Crystal  Symmetry  System  Method  Remark  Result
Al6Cu2Ru  P-3m1, #164  -  PBEsol  -  lowest optical phonon frequency at Γ (imaginary shown as negative) 90.22 cm^-1
SiO2  C2/c, #15  Br atom occupying an O lattice site (Br_O) (site 1 of 3), doped with 2.78% bromine  HSE06  -  average of the 2 shortest interatomic distances from the doping site 2.548 Å; per-atom volume change ΔV/V0 5.771 %
Ni2SnS3  P-3m1, #164  -  PBEsol+DMFT  -  largest long-lived d-shell local moment in the paramagnetic state 0.487 μ_B; largest instantaneous d-shell moment m_inst 1.152 μ_B; mass enhancement factor 1.494
Rh2CoAl  Fm-3m  -  OFR2  -  magnetic moment 0.7 Bohr magnetons per atom
Ga3InN2As2  R3m, #160  -  r2SCAN  -  Hill-averaged shear modulus GH 44.40 GPa; Hill-averaged Young's modulus 114.5 GPa; C11 143.6 GPa; C12 57.74 GPa; C13 51.38 GPa; C33 219.6 GPa
GaIn2P3  P-4m2, #115  -  PET-OMAD-S (machine-learned potential)  -  mean atomic volume 24 Å3/atom
InCuSiTe4  I-4, #82  -  HISS  -  calculated maximum bandgap in the neighbourhood of the Fermi energy 2.131 eV; calculated energy of the lowest unoccupied state relative to the highest occupied state 2.131 eV
Au3AgHf  Amm2, #38  -  r²SCAN+SOC  doubtful: it includes the strain energy of another functional's geometry  excess enthalpy over a mechanical mixture of I4/mmm HfAu4 and I4/mmm HfAg4 -30.59 meV per atom